First-principles data

compound; symmetry; system; method; remark; result
charge-compensated Co-doped tetragonal HfO₂ (P42/nmc) with Co on 6.25% of cation sites and vacancies on 3.12% of O sites; -; relaxed lattice parameters and positions (zero stress), one Hf₃₀Co₂O₆₂ SQS, no configurational averaging; LDA; "not checked against measurements; the tetragonal cell is distorted, and is tetragonal only on average; the gap is narrow, which makes responses unsure"; orientationally averaged ε∞ 5.24
TS of the protolysis SiCl₄(g) + N₂H₄(g) → SiCl₃NHNH₂(g) + HCl(g); -; singlet PES; ωB97X-D3(BJ); -; "bond-breaking Si···Cl distance 2.97 angstrom; Mayer bond order of the breaking Si–Cl bond 0.26; bond-breaking H···N distance 1.10 angstrom; Mayer bond order of the breaking H–N bond 0.71; incipient Si–N bond distance 1.83 angstrom; forming-bond Si-N Mayer BO 1.01"
gas-phase reaction SiBr2 → SiBr + Br; -; -; a collision-limit estimate on CCSD(T)//PBE0-D3(BJ); not checked against measurements; "maximum possible log10 k∞ at 200 °C, k∞ in s⁻¹ -23.2; maximum possible log10 k∞ at 300 °C, k∞ in s⁻¹ -16.4; maximum possible log10 k∞ at 400 °C, k∞ in s⁻¹ -11.6"
(Mg, Ta)-codoped w-AlN with Mg on 25% and Ta on 12.5% of cation sites; -; relaxed lattice parameters and positions (zero stress), one Al₃₀Mg₁₂Ta₆N₄₈ SQS, no configurational averaging; LDA; -; vL along c at constant D 7.73 km/s
the gas-phase dissociation InHFCl⁻ → InFCl⁻ + H; -; -; ωB97M-V//ωB97X-D3(BJ); not checked against measurements; energy change on dissociation at 0 K 1.27 eV
amorphous Al₂O₃ surface bearing 7.2 OH groups per nm²; -; "reaction [C4H10N]* + MoO2Cl2 → Cl* + [C4H10N]MoO2Cl* at a full inhibitor layer of butylamine (bound by BuNH2 + OH* → C4H10N* + H2O; 3.6 per nm²), less one molecule per cell,, simulation cell cross-section 1.11 nm²"; r2SCAN+rVV10; "not checked against measurements; one patch of a glass that a learned potential made; other bonds change too; the slab has a lower form"; "reaction energy to the adsorbed products, relative to the separated reactants -1.78 eV; ΔEr for non-interacting reactants going to non-interacting products 0.35 eV"
4H-SiC; P63mc; Ga on Si's site, 4H polytype, charge 0, spin 1/2, on the hexagonal site of Si, about C1 symmetry, nucleus: Si with 4 C at 1.87 to 1.90 Å, 4.86 Å from the atom with the most spin; DD-PBE0 on HSE06 geometries; -; local spin population from Voronoi analysis 0.009 electrons
initially clean Mo(100) after adsorption of 5.1 F atoms per nm²; -; removal of one surface atom as MoF4(g), 0.79 nm^2 surface supercell; rev-vdW-DF2//r2SCAN+rVV10; "not checked against measurements; an upper bound; r2SCAN+rVV10's magnetism here may be an artefact"; ΔE_removal at the most favorable site found, with any ligands drawn from the surface 7.25 eV
OH-terminated α-cristobalite SiO₂(101), 4.9 single SiOH/nm²; -; "reaction O-SiCl3* + H → O-SiCl2* + HCl (ligand's removal by a hydrogen atom; following O-H* + SiCl4 → O-SiCl3* + HCl; the grafted Si is bonded to one O of the surface), periodic surface cell, 1.63 nm²"; ωB97M-V//r2SCAN+rVV10; not checked against measurements; "energy barrier measured from the adsorbed state 0.86 eV; ΔETS with reactants at infinite separation as reference 0.88 eV; Ea,rev (from adsorbed products) 0.78 eV; overall reaction barrier, maximum energy rise from any state to a subsequent state, including product desorption 0.88 eV"
Al(C₂H₅)₂(ads) → Al(C₂H₅)(ads) + C₂H₅(ads) on Al₃Ti(110) with Al termination; -; -; rev-vdW-DF2; "this method missed its lab check; no saddle, as the path falls straight to the products; the top lies below the separated reactants or products"; energy barrier of the proposed pathway from the adsorbed reactant 0.00 eV
the reaction SiI4* → SiI3* + I* on Si-terminated IrSi(011) (axes b < a < c); -; -; harmonic transition-state theory on rev-vdW-DF2; "this method missed its lab check on barriers; it probably has a faster way to split; an earlier saddle may be higher; a reactant or product has no intact minimum"; lg(k_rev/s⁻¹) at 300 °C, site-normalised, unit coverages -1.1
the gas-phase dissociation FeCpCl(CO) → FeCpCl + CO; -; -; PBE0-D3(BJ)//ωB97X-D3(BJ); "not checked against measurements; a ground state's spin is unsure"; bond dissociation energy at 0 K 0.34 eV
InGaZnO₄ (amorphous, low density, 5.24 g/cm³); -; "In atom (bonded to 6 O; 3.85 Å from the defect) at an O vacancy holding two H (charge +2; as one H on metal and a hydroxyl; the missing O was bonded to 2 In and 1 Ga; nearest metals Ga at 1.8 Å, In at 2.3 Å, In at 2.4 Å, Ga at 3.2 Å and In at 3.4 Å)"; HSE06 on r2SCAN geometries; "such values missed their lab check, which had only other elements; a learned potential made the glass"; indium-115 quadrupolar coupling C_Q 186 MHz
cobalt aluminide (CoAl); Pm3̄m; freestanding 1.27-nm-diameter nanowire oriented along the [100] direction, 32 atoms per unit cell, composition Al₁₆Co₁₆, T = 300 K, transport along the wire axis; RPBE on rescaled PBEsol geometries; not checked against measurements; "ballistic conductance at E − EF = -0.2 eV 10.9 G₀; ballistic conductance at E − EF = -0.1 eV 10.3 G₀; ballistic conductance at E − EF = +0.1 eV 10.7 G₀; ballistic conductance at E − EF = +0.2 eV 11.7 G₀"
hydroxylated monoclinic HfO2(-111), with 2.3 terminal OH and 2.3 bridging OH per nm²; -; "surface O atom (bonded to 2 H and Hf; donating an H bond to O; 0.1 Å above the adsorbate-free surface's top heavy atom) beside reacted ZrCl4 (split into Cl3Zr (on Hf and O) and Cl (on Hf)), coverage 0.76 per nm²"; PBEsol ΔSCF on r2SCAN+rVV10 geometries; "its lab check passed, but had no case like this; other products may be lower"; "O 1s binding energy (referenced to the vacuum level of the adsorbate-free surface, calibrated to one measured line) 538.65 eV; O 1s CLS relative to the substrate component 3.30 eV"
gaseous isopropoxodimethylaluminium (AlMe2(OiPr)); -; O atom (bonded to C and Al), isolated molecule; r2SCAN+rVV10; -; "oxygen–carbon bond length 1.42 angstrom; oxygen–aluminum bond length 1.70 angstrom"